Computed values

crystal  symmetry  system  functional  theoretical band gap [eV]  expt.
8H-SiC  P63mc, no. 186  -  GW (G0W0@HSE06)  2.80  band gap 2.86 eV (8H, indirect, exciton gap)
orthorhombic LaPtSnSi  Cmcm, no. 63  in the LaPtGeSi lattice  HSE06  0.00  -